Relaxed structures from a DFT study of a Ga vacancy near the interface of Al2O3 on In0.5Ga0.5As(110)

They can include metastable forms and reference structures, such as a clean host or a free molecule. Learned potentials proposed many of the starting structures, and made any amorphous part.

A periodic cell (Al60As54Ga29H4In24O90, charge -3), relaxed in HSE06:
261
Lattice="11.849 0 0 0 12.4576 0 0.4713 -0.3127 30.4117" pbc="T T T"
As 1.627 4.109 0.157
As 1.592 8.22 0.209
As 7.362 8.257 0.174
As 1.607 12.414 0.317
As 7.8 4.141 0.427
Ga 3.069 6.182 0.5
Ga 9.058 1.906 0.648
Ga 8.9 6.448 0.66
Ga 8.948 10.024 0.718
As 7.726 12.277 0.81
Ga 2.725 2.07 0.889
Ga 2.706 10.279 0.859
H 8.536 12.289 2.094
In 0.199 4.125 2.379
In 6.085 4.163 2.506
In 0.245 8.215 2.47
In 6.051 8.205 2.471
In 0.14 12.356 2.51
As 10.46 2.029 2.629
As 4.427 2.11 2.632
As 4.41 6.167 2.586
As 10.412 6.193 2.571
As 4.388 10.247 2.625
As 10.421 10.24 2.652
In 5.82 12.394 2.707
As 1.643 4.12 4.597
As 7.605 4.104 4.632
As 1.688 8.219 4.648
As 7.585 8.238 4.603
As 1.678 12.395 4.637
Ga 8.96 2.02 4.661
Ga 3.02 2.054 4.722
Ga 3.085 6.156 4.681
Ga 8.991 6.179 4.658
Ga 3.029 10.306 4.72
Ga 8.952 10.314 4.682
As 7.554 12.401 4.68
In 11.908 -0.04 6.725
As 10.299 2.02 6.721
In 11.903 4.092 6.714
As 4.4 6.161 6.749
As 10.303 6.171 6.738
In 5.993 8.238 6.722
In 11.892 8.251 6.712
As 4.407 10.326 6.745
As 10.301 10.338 6.735
In 5.991 -0.039 6.818
As 4.386 2.034 6.772
In 6.012 4.096 6.765
As 1.628 -0.041 8.807
As 1.606 4.105 8.82
Ga 2.98 6.171 8.809
Ga 8.909 6.164 8.838
As 1.617 8.26 8.791
As 7.552 8.257 8.809
Ga 2.988 10.341 8.8
Ga 8.902 10.361 8.823
As 7.551 -0.018 8.88
Ga 2.997 2.043 8.869
Ga 9.008 2.033 8.89
As 7.557 4.083 8.853
In 11.782 0.073 10.843
As 4.359 10.371 10.832
As 4.366 2.042 10.93
In 11.788 3.981 10.896
As 4.342 6.149 10.852
As 10.279 6.157 10.884
In 5.901 8.252 10.888
In 11.816 8.277 10.864
As 10.251 10.366 10.867
In 6.013 4.111 11.043
In 5.996 -0.03 11.062
As 10.1 2.027 11.057
As 1.56 -0.006 12.934
Ga 8.761 6.111 12.896
Ga 2.911 6.191 12.883
As 1.593 8.297 12.906
As 7.499 8.251 12.949
Ga 2.971 10.387 12.886
Ga 8.691 10.442 12.854
As 7.716 0.215 12.975
Ga 2.989 2.047 13.023
As 7.665 3.936 13.039
As 1.56 4.097 13.001
As 10.172 10.344 14.818
In 11.627 0.062 14.879
As 10.297 6.172 14.9
As 4.455 10.477 14.858
In 5.945 4.187 14.988
As 4.198 6.172 14.968
In 5.787 8.258 14.957
In 11.797 8.339 14.958
In 6.247 0.045 15.145
As 4.414 2.053 15.115
In 11.83 4.013 15.136
As 10.062 2.119 15.181
Ga 8.633 6.184 16.646
Ga 2.918 10.275 16.717
Ga 2.54 6.457 16.778
As 1.557 -0.091 16.869
Ga 8.828 10.277 16.86
Ga 2.776 2.03 16.972
As 7.393 8.242 17.086
As 1.267 8.473 17.15
Ga 9.731 1.341 17.43
As 1.377 4.213 17.394
As 7.177 4.397 17.372
As 7.691 -0.05 17.459
H 6.173 5.501 17.678
H 3.833 10.366 18.035
O 10.293 9.773 18.209
O 3.508 6.615 18.399
O 10.679 0.2 18.795
O 3.436 1.42 18.821
O 10.591 2.615 18.99
Al 11.143 11.041 19.022
Al 11.264 4.227 19.13
O 9.964 5.327 19.093
Al 2.24 0.086 19.185
O 4.607 4.172 19.224
Al 3.26 5.311 19.64
Al 3.917 7.812 19.591
Al 7.045 8.394 19.593
O 5.21 9.013 19.581
O 0.904 11.063 19.65
Al 9.743 8.99 19.706
O 8.079 9.798 19.739
O 8.731 7.571 19.795
Al 11.337 1.362 19.917
Al 3.956 2.659 19.964
O 6.336 11.572 20.07
O 5.94 2.327 20.159
Al 6.102 4.08 20.151
O 1.217 1.159 20.297
Al 8.928 5.96 20.289
Al 4.934 10.609 20.307
O 3.312 11.358 20.283
O 2.525 3.747 20.372
O 1.595 5.975 20.38
O 2.45 8.513 20.373
Al 6.427 0.755 20.606
O 7.242 5.394 20.575
O 4.417 6.481 20.628
Al 2.027 10.184 20.58
O 11.336 8.459 20.673
O 10.169 10.68 20.663
Al 8.128 11.197 20.704
Al 1.005 7.5 20.922
O 8.175 0.55 20.988
O 11.557 4.158 20.972
O 6.681 7.911 21.389
Al 1.445 4.521 21.538
O 10.787 1.156 21.63
Al 5.899 6.262 21.593
O 3.679 1.996 21.661
Al 1.977 1.765 21.778
O 5.37 4.366 21.864
Al 11.229 9.925 21.917
O 9.76 5.975 21.953
O 5.563 0.512 22.088
O 1.235 9.95 22.144
O 5.065 10.249 22.098
Al 9.118 1.413 22.152
Al 10.363 4.313 22.274
O 7.814 10.492 22.365
O 8.949 3.154 22.543
Al 6.506 9.245 22.513
O 1.204 3.025 22.671
O 0.605 7.04 22.689
O 2.528 5.271 22.817
Al 4.963 2.042 22.943
O 1.531 0.432 22.954
Al 11.602 0.407 23.04
Al 10.673 7.166 22.994
O 5.222 6.465 23.203
O 10.478 8.892 23.164
O 11.084 11.243 23.239
Al 4.92 11.698 23.192
Al 4.261 4.942 23.25
O 8.996 0.467 23.65
Al 2.039 9.658 23.693
O 11.239 4.398 23.774
O 2.934 8.15 23.786
O 6.592 2.068 23.896
Al 1.993 6.57 23.924
Al 8.046 11.396 23.894
Al 7.8 3.35 24.05
O 4.217 0.737 24.08
O 4.352 3.396 24.081
O 6.174 8.689 24.136
O 3.264 10.91 24.106
O 6.367 11.726 24.232
O 11.259 1.503 24.367
Al 0.569 2.927 24.36
Al 4.558 7.577 24.382
Al 2.486 0.491 24.461
O 7.205 4.821 24.594
O 10.23 6.738 24.645
Al 10.793 10.048 24.559
O 3.584 6.025 24.918
O 0.77 9.692 24.887
O 8.945 10.309 24.927
O 2.159 2.141 25.038
Al 6.195 0.794 25.188
Al 9.593 1.261 25.204
O 8.965 2.919 25.321
Al 11.324 5.33 25.292
O 0.963 6.403 25.426
Al 3.762 2.749 25.594
O 7.852 0.521 25.937
O 12.183 3.814 25.895
Al 6.605 8.484 25.852
Al 3.373 10.941 25.942
O 2.14 -0.259 26.033
O 7.601 7.014 26.073
O 4.883 8.118 26.096
Al 6.963 5.295 26.225
Al 9.351 7.02 26.154
O 5.105 1.742 26.305
O 10.841 10.279 26.339
O 4.959 11.301 26.323
Al 3.841 5.579 26.617
Al 0.716 9.915 26.749
Al 9.056 10.073 26.75
O 3.067 3.952 26.764
O 10.257 5.623 26.766
O 2.574 9.633 26.811
O 10.179 1.406 26.863
O 7.217 9.777 26.881
O 5.451 5.359 26.952
Al 9.078 3.025 27.131
Al 1.261 6.806 27.165
Al 1.401 3.642 27.3
O 9.522 8.356 27.283
O 7.804 4.269 27.441
O 2.983 6.921 27.46
Al 3.824 8.521 27.499
O 12.211 8.258 27.59
Al 8.005 0.32 27.7
Al 5.83 10.658 27.676
Al 1.835 0.285 27.79
O 1.014 1.937 27.835
O 0.562 11.424 27.935
O 9.15 11.441 27.938
Al 5.039 1.145 28.046
O 0.806 5.262 27.965
O 6.368 -0.176 28.242
O 3.461 0.531 28.247
Al 11.154 1.827 28.248
O 8.132 1.965 28.257
O 10.476 3.484 28.319
Al 10.919 5.19 28.354
O 4.845 9.485 28.488
Al 10.726 8.236 28.624
Al 7.021 3.287 28.808
Al 10.789 11.456 28.77
O 5.511 2.521 28.958
O 10.549 6.586 29.346
O 10.738 0.671 29.486
O 10.623 9.797 29.485
H 4.603 5.873 29.746

A periodic cell (Al60As54Ga29H4In24O90, charge -1), relaxed in HSE06:
261
Lattice="11.849 0 0 0 12.4576 0 0.4713 -0.3127 30.4117" pbc="T T T"
As 1.629 4.145 0.159
As 1.604 8.249 0.199
As 7.351 8.269 0.181
As 1.61 12.453 0.328
As 7.803 4.146 0.428
Ga 3.075 6.21 0.494
Ga 9.063 1.911 0.641
Ga 8.892 6.459 0.652
Ga 8.942 10.029 0.717
Ga 2.709 10.313 0.846
As 7.736 12.285 0.818
Ga 2.737 2.112 0.883
H 8.554 12.296 2.096
In 0.208 4.15 2.371
In 6.1 4.185 2.494
In 0.258 8.236 2.451
In 6.052 8.231 2.471
In 0.153 12.378 2.516
As 4.445 2.136 2.629
As 10.475 2.05 2.626
As 4.426 6.187 2.581
As 10.422 6.217 2.561
As 4.397 10.277 2.62
As 10.436 10.26 2.643
In 5.832 12.418 2.689
As 1.701 -0.035 4.648
Ga 8.983 2.045 4.644
As 1.668 4.145 4.587
As 7.638 4.131 4.614
Ga 9.013 6.215 4.639
As 1.715 8.244 4.628
As 7.604 8.268 4.598
As 7.581 -0.032 4.661
Ga 3.042 2.078 4.703
Ga 3.106 6.183 4.663
Ga 3.05 10.332 4.708
Ga 8.976 10.337 4.662
In 0.103 -0.023 6.737
As 10.348 2.046 6.711
In 6.026 4.13 6.699
In 11.937 4.135 6.688
As 4.431 6.196 6.733
As 10.342 6.208 6.722
In 6.031 8.271 6.714
In 11.944 8.276 6.692
As 4.433 10.351 6.743
As 10.353 10.361 6.71
In 6.011 -0.02 6.764
As 4.415 2.059 6.759
As 1.653 -0.011 8.846
As 7.606 -0.025 8.822
Ga 3.022 2.067 8.832
Ga 8.934 2.062 8.761
As 1.65 4.135 8.794
As 7.603 4.144 8.784
Ga 3.042 6.212 8.791
Ga 8.984 6.22 8.817
As 1.672 8.29 8.775
As 7.618 8.3 8.797
Ga 3.043 10.369 8.804
Ga 8.998 10.367 8.791
As 10.306 2.062 10.834
As 4.451 6.23 10.817
In 5.956 0.013 10.868
As 4.366 2.063 10.905
In 5.985 4.11 10.853
As 10.364 6.208 10.877
In 6.029 8.314 10.902
In 11.953 8.303 10.89
As 4.392 10.38 10.861
As 10.341 10.378 10.855
In 11.968 -0.019 11.01
In 11.971 4.14 10.951
As 7.541 0.066 12.948
As 7.596 4.088 12.937
Ga 3.08 6.227 12.867
As 1.71 8.319 12.943
Ga 8.952 10.413 12.92
Ga 2.996 10.465 12.931
Ga 3.002 2.044 13.015
As 9.079 2.051 12.991
As 1.728 4.172 13.002
Ga 9.039 6.188 12.989
As 7.626 8.266 12.979
As 1.521 0.055 13.207
As 4.566 10.437 14.835
As 4.404 6.164 14.946
In 11.837 8.44 14.944
As 10.342 10.604 14.887
In 11.887 3.708 15.021
As 10.511 6.094 14.979
In 5.974 8.246 15.045
As 4.418 2.036 15.127
In 6.033 4.068 15.152
In 6.197 0.055 15.316
In 11.438 0.738 15.29
Ga 2.589 6.428 16.633
Ga 3 10.331 16.701
As 8.062 3.709 16.819
As 1.594 -0.077 16.914
Ga 8.98 5.976 16.917
Ga 8.891 10.274 16.866
Ga 2.801 2.038 17.038
As 7.579 8.05 17.141
As 1.383 8.48 17.093
Ga 9.867 1.371 17.338
As 1.499 4.257 17.306
As 7.709 -0.072 17.437
H 3.937 10.415 17.986
H 7.326 3.701 18.154
O 3.573 6.628 18.284
O 10.313 9.965 18.276
O 10.876 2.739 18.49
O 9.972 5.47 18.849
O 3.436 1.431 18.928
Al 11.337 4.367 19.049
O 10.469 0.43 19.084
O 4.982 4.038 19.118
Al 11.001 11.284 19.201
Al 2.135 0.129 19.263
Al 3.753 5.242 19.33
Al 3.858 7.815 19.541
Al 7.043 8.406 19.585
O 5.159 8.997 19.567
Al 9.733 9.07 19.706
O 8.047 9.832 19.7
O 0.798 11.141 19.735
O 8.769 7.621 19.848
Al 11.207 1.794 19.99
Al 4.037 2.668 20.006
O 6.276 11.527 20.101
Al 9.009 5.987 20.222
O 1.129 1.314 20.296
O 2.798 4.05 20.256
O 2.308 8.348 20.341
Al 4.86 10.576 20.327
O 3.213 11.254 20.26
O 5.953 2.286 20.427
Al 6.237 4.004 20.369
O 0.755 5.703 20.438
O 7.348 5.359 20.508
O 4.51 6.455 20.474
Al 1.901 10.086 20.528
Al 6.327 0.654 20.745
O 11.284 8.507 20.673
O 10.984 3.587 20.754
O 10.072 10.704 20.761
Al 8.096 11.164 20.764
Al 0.806 7.384 20.901
O 8.056 0.494 21.112
O 6.691 7.916 21.368
Al 1.669 4.593 21.493
Al 5.917 6.298 21.566
O 10.682 1.17 21.699
O 3.571 2.12 21.695
Al 1.883 1.761 21.805
O 5.451 4.482 21.905
O 9.828 5.911 21.864
Al 11.187 9.921 21.961
O 5.276 0.399 22.089
O 1.198 9.936 22.148
O 4.985 10.16 22.11
Al 9.023 1.382 22.228
Al 10.23 4.184 22.233
O 7.762 10.451 22.4
O 1.162 3.172 22.537
Al 6.461 9.219 22.529
O 8.764 3.116 22.61
O 2.62 5.411 22.735
O 0.579 7.075 22.721
O 1.433 0.483 22.98
Al 4.844 1.954 22.996
Al 10.637 7.135 22.984
Al 11.487 0.4 23.062
O 5.183 6.577 23.142
O 10.433 8.863 23.184
Al 4.779 11.587 23.233
Al 4.324 5.007 23.315
O 11.05 11.221 23.289
O 8.946 0.415 23.714
O 11.146 4.366 23.719
Al 1.973 9.65 23.708
O 2.897 8.167 23.831
O 6.465 1.955 23.901
Al 1.969 6.607 23.91
Al 7.964 11.36 23.939
O 4.295 3.403 24.049
Al 7.617 3.284 24.105
O 3.215 10.882 24.132
O 4.111 0.716 24.163
O 6.151 8.698 24.166
O 6.269 11.666 24.202
Al 0.481 2.974 24.294
O 11.194 1.536 24.373
Al 4.535 7.626 24.387
Al 2.369 0.55 24.494
O 10.139 6.693 24.612
Al 10.731 10.024 24.589
O 6.956 4.738 24.653
O 3.613 6.015 24.907
O 0.71 9.677 24.91
O 2.079 2.22 24.975
O 8.88 10.263 24.953
Al 9.516 1.263 25.223
Al 6.018 0.661 25.264
O 8.836 2.901 25.348
Al 11.248 5.321 25.252
O 0.919 6.382 25.39
Al 3.709 2.779 25.577
O 12.105 3.826 25.852
Al 6.564 8.487 25.884
O 2.072 -0.214 26.046
O 7.727 0.465 25.962
Al 3.333 11.008 25.966
O 7.539 6.994 26.067
Al 9.288 7.015 26.141
O 4.832 8.158 26.109
O 5.02 1.782 26.34
Al 6.864 5.293 26.28
O 4.934 11.444 26.313
O 10.786 10.302 26.367
Al 3.796 5.602 26.633
O 3.007 3.979 26.738
O 10.21 5.632 26.749
O 2.532 9.694 26.821
Al 0.666 9.934 26.761
Al 8.995 10.082 26.772
O 10.097 1.401 26.875
O 7.148 9.796 26.907
Al 8.993 3.027 27.149
O 5.386 5.423 27.068
Al 1.194 6.805 27.132
Al 1.334 3.656 27.243
O 9.463 8.353 27.269
O 2.911 6.951 27.429
O 7.738 4.283 27.476
Al 3.754 8.551 27.499
O 12.162 8.262 27.576
Al 7.929 0.324 27.72
Al 5.771 10.709 27.68
Al 1.772 0.307 27.819
O 0.956 1.964 27.818
O 0.752 5.259 27.94
O 0.51 11.445 27.954
O 9.084 11.45 27.965
Al 4.97 1.183 28.08
Al 11.096 1.841 28.235
O 6.296 -0.148 28.294
O 3.401 0.534 28.264
O 8.056 1.97 28.275
O 10.412 3.492 28.307
Al 10.866 5.194 28.336
O 4.76 9.551 28.468
Al 10.675 8.239 28.607
Al 6.96 3.298 28.844
Al 10.732 11.468 28.769
O 5.444 2.544 29.016
O 10.512 6.59 29.335
O 10.7 0.693 29.49
O 10.583 9.799 29.476
H 4.614 5.905 29.75

A periodic cell (Al60As54Ga29H4In24O90, charge -1, net moment 2 μB), relaxed in HSE06:
261
Lattice="11.849 0 0 0 12.4576 0 0.4713 -0.3127 30.4117" pbc="T T T"
As 1.62 4.11 0.146
As 1.588 8.213 0.194
As 7.341 8.255 0.165
As 1.599 12.411 0.308
As 7.798 4.139 0.416
Ga 3.063 6.178 0.486
Ga 9.052 1.902 0.634
Ga 8.884 6.452 0.651
Ga 8.925 10.021 0.713
Ga 2.703 10.276 0.829
As 7.719 12.275 0.804
Ga 2.719 2.069 0.868
H 8.534 12.288 2.084
In 0.186 4.12 2.357
In 0.238 8.211 2.443
In 6.081 4.156 2.472
In 6.037 8.2 2.452
In 0.128 12.348 2.489
As 10.455 2.023 2.622
As 4.425 2.107 2.614
As 4.407 6.158 2.574
As 10.406 6.191 2.556
As 4.383 10.244 2.603
As 10.413 10.232 2.642
In 5.812 12.39 2.675
Ga 8.957 2.013 4.642
As 1.643 4.112 4.575
As 7.608 4.097 4.598
Ga 8.987 6.175 4.625
As 1.694 8.213 4.618
As 7.579 8.231 4.584
As 1.678 12.389 4.614
Ga 3.018 2.046 4.688
Ga 3.081 6.146 4.655
Ga 3.026 10.302 4.683
Ga 8.946 10.305 4.656
As 7.554 12.394 4.651
In 11.915 -0.05 6.689
As 4.388 2.025 6.746
As 10.31 2.011 6.709
In 6.009 4.087 6.696
In 11.909 4.083 6.677
As 4.397 6.146 6.732
As 10.313 6.162 6.703
In 5.985 8.228 6.685
In 11.896 8.241 6.66
As 4.407 10.322 6.714
As 10.312 10.328 6.707
In 5.991 -0.047 6.761
As 1.634 8.248 8.739
Ga 2.987 10.331 8.746
As 1.615 -0.047 8.794
As 7.59 -0.032 8.81
Ga 2.988 2.029 8.815
As 1.594 4.082 8.808
As 7.591 4.075 8.771
Ga 2.98 6.149 8.778
Ga 8.932 6.167 8.782
As 7.566 8.245 8.769
Ga 8.926 10.333 8.777
Ga 9.028 2.024 8.861
In 11.798 0.075 10.844
In 5.982 4.091 10.845
As 4.353 6.159 10.831
As 10.339 6.16 10.818
In 5.938 8.242 10.836
In 11.894 8.27 10.824
As 4.374 10.346 10.775
As 10.3 10.348 10.821
In 5.964 -0.029 10.871
As 4.358 2.035 10.893
In 11.8 3.955 10.9
As 10.061 2.013 11.076
Ga 8.838 10.323 12.823
Ga 3.02 10.392 12.832
As 1.593 -0.018 12.916
Ga 2.961 6.161 12.881
Ga 8.938 6.195 12.851
As 7.507 8.223 12.93
As 1.667 8.29 12.873
As 7.506 -0.071 12.974
Ga 3.007 2.037 13.002
As 1.59 4.084 12.992
As 7.488 4.219 12.967
As 10.221 10.337 14.829
As 4.537 10.499 14.784
In 11.677 0.06 14.875
As 10.376 6.206 14.879
In 11.887 8.366 14.924
As 4.246 6.189 14.981
In 5.843 8.264 14.982
As 4.409 2.076 15.118
As 10.09 2.095 15.133
In 11.843 4.004 15.112
In 5.955 4.178 15.112
In 6.222 0.107 15.312
Ga 8.677 6.148 16.604
Ga 3.014 10.352 16.682
As 1.595 -0.065 16.847
Ga 2.565 6.449 16.803
Ga 8.862 10.225 16.872
Ga 2.765 2.067 16.994
As 7.675 4.009 17.109
As 7.414 8.173 17.117
As 1.375 8.535 17.096
Ga 9.717 1.441 17.438
As 1.355 4.238 17.377
As 7.745 -0.082 17.471
H 3.961 10.468 17.964
H 6.69 4.68 18.067
O 10.3 9.772 18.221
O 3.509 6.615 18.425
O 10.678 0.219 18.779
O 3.424 1.444 18.816
O 10.601 2.626 18.963
O 9.915 5.331 19.105
Al 11.116 11.059 19.052
Al 2.228 0.095 19.192
Al 11.235 4.251 19.151
O 4.629 4.198 19.274
Al 3.907 7.828 19.612
Al 7.036 8.41 19.634
O 5.204 9.027 19.581
O 0.897 11.081 19.631
Al 3.266 5.336 19.691
Al 9.737 8.998 19.728
O 8.069 9.819 19.73
O 8.714 7.588 19.83
Al 11.327 1.372 19.922
Al 3.927 2.677 19.971
O 6.323 11.597 20.072
O 5.954 2.346 20.191
O 1.21 1.173 20.298
Al 6.045 4.087 20.313
Al 8.904 5.973 20.323
Al 4.926 10.626 20.319
O 3.298 11.361 20.26
O 2.508 3.775 20.359
O 1.579 5.992 20.396
O 2.432 8.528 20.368
O 7.209 5.405 20.578
Al 2.005 10.198 20.585
Al 6.406 0.766 20.657
O 4.403 6.508 20.663
O 11.331 8.477 20.671
O 10.158 10.691 20.67
Al 8.103 11.206 20.725
O 8.157 0.557 21.005
O 11.533 4.166 20.975
Al 0.993 7.516 20.954
O 6.667 7.935 21.416
O 10.77 1.164 21.629
Al 1.43 4.529 21.553
Al 5.876 6.302 21.64
O 3.657 2.026 21.667
Al 1.958 1.76 21.8
O 5.351 4.403 21.943
Al 11.211 9.932 21.937
O 9.739 5.979 21.969
O 5.507 0.51 22.106
O 1.219 9.959 22.148
O 5.04 10.257 22.102
Al 9.103 1.421 22.169
Al 10.343 4.316 22.294
O 7.793 10.505 22.378
Al 6.481 9.268 22.547
O 8.924 3.161 22.551
O 1.183 3.032 22.674
O 0.58 7.052 22.705
O 2.509 5.282 22.834
O 1.508 0.433 22.965
Al 4.921 2.04 22.983
Al 10.649 7.17 23.019
Al 11.576 0.413 23.052
O 5.199 6.499 23.24
O 10.452 8.896 23.169
O 11.06 11.248 23.248
Al 4.877 11.693 23.219
Al 4.234 4.972 23.332
O 8.98 0.472 23.66
Al 2.014 9.666 23.71
O 11.228 4.411 23.783
O 2.903 8.156 23.807
O 6.56 2.063 23.909
Al 1.964 6.578 23.944
Al 8.021 11.408 23.919
O 4.176 0.739 24.1
Al 7.765 3.35 24.068
O 4.319 3.399 24.111
O 3.249 10.906 24.12
O 6.141 8.717 24.165
O 6.337 11.73 24.237
O 11.236 1.516 24.371
Al 0.547 2.939 24.374
Al 4.527 7.604 24.416
Al 2.448 0.503 24.485
O 7.165 4.823 24.6
Al 10.764 10.053 24.573
O 10.203 6.742 24.663
O 3.563 6.025 24.938
O 0.74 9.702 24.895
O 8.918 10.309 24.939
O 2.128 2.152 25.052
Al 6.166 0.786 25.214
Al 9.572 1.267 25.216
O 8.939 2.922 25.33
Al 11.299 5.336 25.312
O 0.938 6.41 25.442
Al 3.734 2.753 25.626
O 7.831 0.511 25.942
O 12.155 3.82 25.91
Al 6.58 8.493 25.878
O 2.114 -0.255 26.048
Al 3.354 10.95 25.961
O 7.573 7.02 26.082
O 4.857 8.13 26.125
Al 6.935 5.302 26.234
Al 9.322 7.026 26.171
O 5.083 1.747 26.324
O 4.941 11.321 26.335
O 10.815 10.287 26.352
Al 3.816 5.583 26.645
O 3.039 3.958 26.787
O 10.229 5.629 26.78
O 2.549 9.642 26.823
Al 0.69 9.924 26.762
Al 9.03 10.08 26.765
O 10.157 1.411 26.873
O 7.192 9.787 26.904
O 5.427 5.362 26.968
Al 9.054 3.034 27.14
Al 1.236 6.814 27.183
Al 1.372 3.65 27.319
O 9.494 8.363 27.297
O 7.779 4.277 27.447
O 2.957 6.929 27.477
Al 3.793 8.532 27.525
O 12.186 8.268 27.601
Al 7.981 0.325 27.71
Al 5.803 10.671 27.695
Al 1.81 0.291 27.807
O 0.99 1.943 27.849
O 0.534 11.434 27.949
O 0.779 5.27 27.981
O 9.127 11.449 27.953
Al 5.017 1.153 28.066
O 6.345 -0.165 28.26
O 3.436 0.541 28.26
Al 11.131 1.834 28.255
O 8.102 1.972 28.258
O 10.451 3.489 28.331
Al 10.892 5.195 28.366
O 4.808 9.508 28.51
Al 10.702 8.243 28.633
Al 6.992 3.295 28.809
Al 10.764 11.463 28.782
O 5.485 2.529 28.982
O 10.527 6.593 29.359
O 10.712 0.684 29.501
O 10.601 9.803 29.497
H 4.605 5.868 29.741
